First-principles data

According to r2SCAN+rVV10, Mg₂CdSe₃ (Cc) has a formation energy from the elements of -1.2 eV/atom.
According to HSE06, CdBe₄Te₅ (I4̄) has a volume per atom of 24 A^3/atom.
At the r2SCAN+rVV10 level, InGaP₂S₈ (102) (P222) (remark: perhaps lowered by a distortion) shows a surface energy per unit area of 0.3 J/m2.
According to r2SCAN+rVV10, Ga₂Te₃ (Cc) has a magnetic moment of 0.0 μB per atom.
According to r2SCAN, Hf₂Te (P6₃/mmc) has a magnetic moment of 0.0 μB per atom.
At the r2SCAN, Reuss's bound at 300 K level, GdNiC₂ (Amm2) shows a r2SCAN-calculated K_Reuss at 300 K of 146.9 GPa.
At the r2SCAN level, TiIr₃Al₂ (P4/mmm) shows a magnetic moment of 0.0 μB per atom.
At the HSE06 level, ZrVO₄ (P2/c) shows a calculated energy band gap of 2.4 eV.
According to HSE06, Sr₂P₂Se₆ (P2₁/c) has a calculated E_g^dir of 3.18 eV.
At the r2SCAN level, Sc₁₂Co₅Al (Immm) shows a width of the photon-energy interval showing hyperbolic behaviour of 0.00 eV, a C*_ab of 2, a CIELAB lightness of 80, a CIELAB red–green component of -1, a color coordinate b* of 2 and a lowest of the three principal plasma energies of 0.93 eV.
At the r2SCAN level, La₂GaSi (P2₁/m) shows a volume per atom of 27 A^3/atom.
At the HSE06 level, Ca₂HgZnS₄ (I4̄) shows a calculated energy band gap of 3.1 eV.